Computed values

## pristine cobalt (0001) substrate, surface Co atom (bonded to 9 Co, and to W of the adsorbate; 0.1 Å below the adsorbate-free surface's top heavy atom) beside intact adsorbed WCl5, coverage 1.19 × 10¹⁴ cm⁻²
RPBE ΔSCF on r2SCAN+rVV10 geometries results
remark: its lab check passed, but had no case like this; its calibration, in a metal, may not carry over; about the mean of a spin-split line
Co 2p3/2 core-level binding energy (CLBE, Fermi-level reference, aligned to one measured peak): 778.30 eV